{"formula": "oxygen adsorbed on Hf(0001)", "xc": "r2SCAN (our DFT code, free layers: 2, layers: 6, spin orbit: False, vacuum ang: 18)", "remark": "may be unconverged", "adsorption-induced work-function shift ΔΦ at θ = 1/4 ML [eV]": -0.40}
{"formula": "oxygen on Ru(0001), after 30 L of O2 at 400 K", "xc": "kinetic Monte Carlo on BEEF-vdW (VASP)", "O_ads coverage [ML]": 0.72}
{"formula": "substitutional Sb on Si site 1 of plane 3, with 4 Si nearest neighbors, in sample 4 of an amorphous Ti₀.₃₃Si₀.₆₇ contact to Si", "xc": "HSE06+SOC", "E_seg (bulk → site) [eV]": -0.602, "electron SBH shift [eV]": -0.754}
{"formula": "Σ13(510) Mo grain boundary with S at interstitial site 1", "xc": "LDA (CP2K, unrelaxed, basis: double-ζ polarised)", "RA product [fΩ m²]": 0.7311}
{"formula": "Si jump along Si³⁺ → Si³⁺ → O in Si(001)/SiO₂ interface model B (entry no. 3, Si-Si bond length of 2.26 Å, Si-O-Si bond angle of 128°)", "xc": "PET-MAD (a learned potential)", "formation energy referenced to the atom in crystalline Si [eV]": 4.08, "migration barrier [eV]": 0.278}
{"formula": "As-doped a-Ti₀.₆₂(Si,Ge)0.38/Si₀.₅Ge₀.₅ contact sample 1 (dopant on Si site 2, plane 4, coordination: 2 Ge + 2 Si)", "xc": "r²SCAN", "V_doped − V_undoped [Å3]": 2.76, "residual energy following removal of the dopant impurity [eV]": 0.00091, "magnitude of the residual volume change ΔV_res after dopant removal [Å3]": 0.13}
{"formula": "Σ9(221) grain boundary in Cu with substitutional S at the loose site", "xc": "LDA (SIESTA, on a learned potential's structure, single-ζ)", "RA product [fΩ m²]": 0.7509}
{"formula": "oxygen on a monolayer of Re on Cu(111)", "xc": "PET-MAD (a learned potential)", "energy of adsorption of oxygen at 1/4 ML surface coverage [eV]": -4.63, "adsorption energy of oxygen on increasing the coverage from 1/4 to 1/2 ML [eV]": -3.55, "energy of adsorption of additional oxygen from 1/2 up to 1 monolayer coverage [eV]": -3.26, "ν(O–surface) at 1/4 ML coverage [cm^-1]": 630}
{"formula": "O/Rh(111) (100 L O₂ at 300 K)", "xc": "kinetic Monte Carlo on BEEF-vdW (Quantum ESPRESSO)", "O_ads coverage [ML]": 0.40}
{"formula": "atomic oxygen on the Mg monolayer supported on Pt(111) at a strain of +9%", "xc": "PET-MAD (a learned potential)", "energy of adsorption of oxygen at 1/4 ML surface coverage [eV]": -5.32, "adsorption energy of oxygen on increasing the coverage from 1/4 to 1/2 ML [eV]": -4.97, "energy of adsorption of additional oxygen from 1/2 up to 1 monolayer coverage [eV]": -3.89, "ν(O–surface) at 1/4 ML coverage [cm^-1]": 396}
{"formula": "oxygen adsorbed on Ni(111) strained by +4%", "xc": "PET-MAD (a learned potential)", "energy of adsorption of oxygen at 1/4 ML surface coverage [eV]": -3.76, "adsorption energy of oxygen on increasing the coverage from 1/4 to 1/2 ML [eV]": -3.00, "energy of adsorption of additional oxygen from 1/2 up to 1 monolayer coverage [eV]": -1.44, "ν(O–surface) at 1/4 ML coverage [cm^-1]": 496}
{"formula": "Σ13(320) grain boundary in Cu with C in hole 1 and O in hole 3 and C for its tight atom, in a 2-fold cell", "xc": "PET-MAD (a learned potential)", "segregation energy per defect [eV]": -0.475, "excess volume [Å]": 0.693}